Simulation summary

OH-terminated α-cristobalite SiO$_2$(101) with 4.9 single Si-OH groups per nm², band of the antisymmetric C-H stretch of CH3 bonded to Hf (2 modes per cell) at the reacting site after the step O-H* + HfCp2Me2 → O-Hf(C5H5)2Me* + CH4, 1.6 nm² cell by PBEsol (remark: the product may have lower forms) -> bond length averaged over the stretching bonds 1.106 angstrom